| Formula | Symmetry | System | Theory | Result |
|---|---|---|---|---|
| orthorhombic Rh₂SrO₄ | #59 | temperature: 300, grain: 20 | DFT (r2SCAN) | lattice thermal conductivity along the most conductive direction at 300 K (BTE, r2SCAN) 36.76 W m-1 K-1; average lattice thermal conductivity κL at 300 K without isotope scattering (Boltzmann transport equation, r2SCAN) 23.39 W m-1 K-1; r2SCAN BTE 4ph share of heat-carrying phonon scattering at T = 300 K 4 %; thermal-conductivity-weighted median phonon mean free path at 300 K from r2SCAN BTE calculations 33.2 nm |
| cubic ZrNaCsF₆ | #216 | temperature: 300 | DFT (r2SCAN) | lattice thermal conductivity along the most conductive direction at 300 K (BTE, r2SCAN) 0.99 W m-1 K-1; minimum over directions of the lattice thermal conductivity κl at 300 K from r2SCAN Boltzmann transport 0.99 W m-1 K-1; max-to-min anisotropy ratio of the phonon thermal conductivity at 300 K from r²SCAN BTE calculations 1.00; average lattice thermal conductivity κL at 300 K without isotope scattering (Boltzmann transport equation, r2SCAN) 0.99 W m-1 K-1; average phonon broadening relative to mode frequency at 300 K from the BTE with the r2SCAN functional 6.0 %; off-diagonal share of the lattice thermal conductivity at 300 K from r2SCAN Boltzmann transport 18 % |
| orthorhombic CoAsS | #29 | temperature: 300 | DFT (r2SCAN) | lattice thermal conductivity along the most conductive direction at 300 K (BTE, r2SCAN) 32.23 W m-1 K-1; minimum over directions of the lattice thermal conductivity κl at 300 K from r2SCAN Boltzmann transport 26.96 W m-1 K-1; max-to-min anisotropy ratio of the phonon thermal conductivity at 300 K from r²SCAN BTE calculations 1.20; average lattice thermal conductivity κL at 300 K without isotope scattering (Boltzmann transport equation, r2SCAN) 29.65 W m-1 K-1; average phonon broadening relative to mode frequency at 300 K from the BTE with the r2SCAN functional 0.2 %; off-diagonal share of the lattice thermal conductivity at 300 K from r2SCAN Boltzmann transport 0.0 % |
| orthorhombic Cu₂SrO₄ | #69 | temperature: 300 | DFT (r2SCAN) | lattice thermal conductivity along the most conductive direction at 300 K (BTE, r2SCAN) 28.82 W m-1 K-1; average lattice thermal conductivity κL at 300 K without isotope scattering (Boltzmann transport equation, r2SCAN) 13.29 W m-1 K-1; r2SCAN BTE 4ph share of heat-carrying phonon scattering at T = 300 K 9 %; thermal-conductivity-weighted median phonon mean free path at 300 K from r2SCAN BTE calculations 16.2 nm |